Computed values

FeHfF6 (P-1) was studied in r²SCAN+U, where its largest spin moment within a sphere equals 3.49 μB. Within r²SCAN+rVV10, Y5Co2Te2 (Cmcm) is found to have a plasma frequency of 2.01 eV, a rms Fermi velocity of 2.44 ×10⁵ m/s, a resistivity times mean free path of 31.8 ×10⁻¹⁶ Ω m², a lowest plasma frequency of 1.45 eV, a highest plasma frequency of 2.60 eV and a resistivity times mean free path along best axis of 19.7 ×10⁻¹⁶ Ω m². Within r²SCAN, rhombohedral CaY3Ir8 (R3m, #160) is found to have a computed band gap with spin-orbit coupling of 0.00 eV. cubic Eu6In2NH (Fm-3m, #225) was studied in r²SCAN+rVV10, where its nearest neighbours (Eu–N) equals 2.45 Å, its nearest neighbours (Eu–H) equals 2.61 Å and its nearest neighbours (Eu–In) equals 3.58 Å. monoclinic Y6As3P2S (C2/m, #12) was studied in r²SCAN, where its resistivity times mean free path along worst axis equals 45.1 ×10⁻¹⁶ Ω m². tetragonal NaPu4Br10 (I4/m, #87) was studied in r²SCAN+U, where its site moments (Pu) equals 5.48 μB. Within r²SCAN shifted to the HSE06 gap, tetragonal BaCu2CdF8 (I422, #97) is found to have a refractive index at 589 nm (across c) of 1.53 and a refractive index at 589 nm (along c) of 1.55. triclinic K2Mo2O3(O2)4·4H2O (P-1, #2) was studied in r²SCAN + spin-orbit coupling, where its r2SCAN gap with the coupling equals 2.83 eV. Within r²SCAN, tetragonal ScMo2Al (P4mm, #99) is found to have a shear modulus of 89.5 GPa, a Young's modulus of 222 GPa, a Poisson ratio of 0.24, a density of 6.45 g/cm³, a hydrostatic bulk modulus of 138 GPa and a universal anisotropy index of 0.45. Within r²SCAN, tetragonal VWRhIr (I-4m2, #119) is found to have a states at Fermi level with spin-orbit coupling of 0.74 per eV per atom and a cohesive energy with spin-orbit coupling of 6.33 eV/atom. monoclinic BaAm2Si2S8 (Cc, #9) was studied in r²SCAN, where its field gradient Vzz (Ba) equals 5.91 ×10²¹ V/m², its field gradient's asymmetry (Ba) equals 0.22, its quadrupole coupling size (Ba) equals 33.8 MHz and its highest NQR line (Ba) equals 17.0 MHz. orthorhombic Au5CdAl2 (Immm, #71) was studied in r²SCAN, where its volume equals 18.5 Å³/atom. Within r²SCAN, rhombohedral Sr2NiIrZn6 (R-3m, #166) is found to have a wavelength (dip in reflectance) of 440 nm and a reflectance (dip in reflectance) of 41 %. hexagonal Rh3GaB (P6_3/mmc, #194) was studied in r²SCAN, where its electrons per atom (filled shells, Rh 4d) equals 8.3, its band centre from the Fermi level (filled shells, Rh 4d) equals -2.91 eV, its electrons per atom (filled shells, Ga 4s) equals 1.2, its band centre from the Fermi level (filled shells, Ga 4s) equals -7.27 eV, its electrons per atom (filled shells, Ga 4p) equals 2.0 and its band centre from the Fermi level (filled shells, Ga 4p) equals -3.77 eV. hexagonal CaLaNi4Si2 (P-6m2, #187) was studied in r²SCAN, where its electrons per atom (filled shells, La 5d) equals 2.1, its band centre from the Fermi level (filled shells, La 5d) equals -2.48 eV, its electrons per atom (filled shells, La 4f) equals 0.2, its band centre from the Fermi level (filled shells, La 4f) equals -1.80 eV, its electrons per atom (filled shells, Ni 3d) equals 8.9 and its band centre from the Fermi level (filled shells, Ni 3d) equals -2.07 eV. orthorhombic Ba3TaP4 (Pnma, #62) was studied in r²SCAN+rVV10, where its states at the Fermi level per eV per atom of its element (Ba 5d) equals 0.056, its states at the Fermi level per eV per atom of its element (Ta 5d) equals 0.25 and its states at the Fermi level per eV per atom of its element (P 3p) equals 0.10. orthorhombic Ho2Pt (Pnma, #62) was studied in r²SCAN, where its formation energy equals -1.07 eV/atom. cubic CaBi4Cu3O12 (Im-3, #204) was studied in r²SCAN+U, where its nearest neighbours (Cu–O) equals 1.98 Å, its nearest neighbours (Bi–O) equals 2.21 Å and its nearest neighbours (Ca–O) equals 2.85 Å. Within r²SCAN shifted to the HSE06 gap, erbium pyrogermanate (Er2Ge2O7) is found to have a refractive index at 589 nm (across c) of 1.84 and a refractive index at 589 nm (along c) of 1.82. In the lab, Er2Ge2O7 (α) shows a refractive index of 1.89. Within r²SCAN + spin-orbit coupling, monoclinic KRhP4O12 (C2/m, #12) is found to have a valence spin splitting of 0.00 meV, a valence spin splitting coefficient α of 0.00 eV Å, a conduction spin splitting of 0.00 meV and a conduction spin splitting coefficient α of 0.00 eV Å. monoclinic Y8Zn2S (C2/m, #12) was studied in r²SCAN, where its mean Bader charge (Y) equals 0.77 e, its mean Bader charge (Zn) equals -2.16 e and its mean Bader charge (S) equals -1.76 e. Within r²SCAN+rVV10, monoclinic C7H12N4O3S (P2_1, #4) is found to have an electrons per atom (filled shells, N 2p) of 4.0, a band centre from the valence band top (filled shells, N 2p) of -5.20 eV, an electrons per atom (filled shells, S 3p) of 1.5 and a band centre from the valence band top (filled shells, S 3p) of -7.74 eV. Within r²SCAN+rVV10, orthorhombic CsCaGaS3 (Cmcm, #63) is found to have a field gradient Vzz (Cs) of 6.11 ×10²¹ V/m², a field gradient's asymmetry (Cs) of 0.66, a quadrupole coupling size (Cs) of 0.507 MHz, a highest NQR line (Cs) of 0.104 MHz, a field gradient Vzz (Ca) of 1.58 ×10²¹ V/m² and a field gradient's asymmetry (Ca) of 0.28. rhombohedral Y5Hf3N8 (R-3m, #166) was studied in r²SCAN, where its wavelength (dip in reflectance) equals 530 nm and its reflectance (dip in reflectance) equals 1 %. Within r²SCAN, orthorhombic TmCoSi (Pnma, #62) is found to have a nearest neighbours (Co–Si) of 2.38 Å and a nearest neighbours (Tm–Co) of 2.80 Å. Within r²SCAN, Zn2Ga (Cmcm) is found to have a reflectance (450 nm) of 89 %, a reflectance (550 nm) of 85 %, a reflectance (633 nm) of 81 % and a reflectance (650 nm) of 81 %. Within r²SCAN, Ti6Al2N (P-3m1) is found to have a field gradient Vzz (Ti) of -4.90 ×10²¹ V/m², a field gradient's asymmetry (Ti) of 0.60, a quadrupole coupling size (Ti) of 29.2 MHz, a highest NQR line (Ti) of 6.03 MHz, a field gradient Vzz (Al) of -0.26 ×10²¹ V/m² and a field gradient's asymmetry (Al) of 0.00. Within r²SCAN, monoclinic SrPd11Si (C2/m, #12) is found to have a states at the Fermi level per eV per atom of its element (Sr 4d) of 0.17, a states at the Fermi level per eV per atom of its element (Pd 4d) of 0.92 and a states at the Fermi level per eV per atom of its element (Si 3p) of 0.20. Within r²SCAN, orthorhombic PdPt14Ge (Cmmm, #65) is found to have a field gradient Vzz (Pd) of 4.89 ×10²¹ V/m², a field gradient's asymmetry (Pd) of 0.31, a quadrupole coupling size (Pd) of 78.1 MHz, a highest NQR line (Pd) of 23.0 MHz, a field gradient Vzz (Ge) of 4.22 ×10²¹ V/m² and a field gradient's asymmetry (Ge) of 0.09. rhombohedral LaGe3 (R-3m, #166) was studied in r²SCAN, where its plasma frequency equals 5.12 eV, its rms Fermi velocity equals 7.14 ×10⁵ m/s, its resistivity times mean free path equals 14.8 ×10⁻¹⁶ Ω m², its lowest plasma frequency equals 4.08 eV, its highest plasma frequency equals 6.74 eV and its resistivity times mean free path along best axis equals 9.66 ×10⁻¹⁶ Ω m². Within r²SCAN, tetragonal Ca3In12Sn (P4/mmm, #123) is found to have a formation energy of -0.28 eV/atom. Within r²SCAN, tetragonal Ce2N2Te (I4/mmm, #139) is found to have a gap slope with pressure of 22.2 meV/GPa, a computed gap slope with log volume of -1.71 eV, a computed least direct gap slope with log volume of -1.71 eV and a hydrostatic bulk modulus of 76.7 GPa.